DFT results

- WTa5Al2 (space group P-4m2): r2SCAN density ρ 13.96 g cm⁻³, ⟨dNN⟩ 2.639 Å, length of lattice vector a 5.138 Å, unit-cell parameter c 5.149 Å, Ta-site bond length averaged over the 14 nearest neighbours 2.989 Å
- UCr2 (space group Imma): PBEsol density ρ 13.17 g cm⁻³, ⟨dNN⟩ 2.506 Å, length of lattice vector a 4.513 Å, unit-cell parameter b 5.373 Å, unit-cell parameter c 7.111 Å, mean first-shell distance ⟨R⟩ for the Cr site 2.636 Å
- WTi2Se6 (space group P-31m): r2SCAN density ρ 6.408 g cm⁻³, ⟨dNN⟩ 2.530 Å, length of lattice vector a 6.329 Å, unit-cell parameter c 5.629 Å, Se-site bond length averaged over the 3 nearest neighbours 2.540 Å
- PtTi (space group Pnma): PBEsol density ρ 13.21 g cm⁻³, ⟨dNN⟩ 2.644 Å, length of lattice vector a 5.061 Å, unit-cell parameter b 4.437 Å, unit-cell parameter c 5.440 Å, shortest distance between platinum and a neighbouring atom 2.644 Å
- MnGeSe4 (space group C2/m), alternating spin-up and spin-down (110) planes: rVV10 density ρ 5.532 g cm⁻³, ⟨dNN⟩ 2.517 Å
- ordered HgS0.5Te0.5 (space group Pmc21): PBEsol density ρ 7.804 g cm⁻³, ⟨dNN⟩ 2.623 Å, length of lattice vector a 4.385 Å, unit-cell parameter b 7.566 Å, unit-cell parameter c 7.193 Å, Hg-site bond length averaged over the 4 nearest neighbours 2.691 Å
- ordered CsRbTe0.5Se0.5 (space group P21/m): r2SCAN density ρ 3.475 g cm⁻³, ⟨dNN⟩ 3.583 Å, length of lattice vector a 8.515 Å, unit-cell parameter b 6.016 Å, unit-cell parameter c 12.00 Å, conventional unit cell angle β 90.05 °
- La4AsSe2S (space group Fmmm): r2SCAN density ρ 6.083 g cm⁻³, ⟨dNN⟩ 3.003 Å, length of lattice vector a 8.606 Å, unit-cell parameter b 12.14 Å, unit-cell parameter c 17.15 Å, As-site bond length averaged over the 6 nearest neighbours 3.014 Å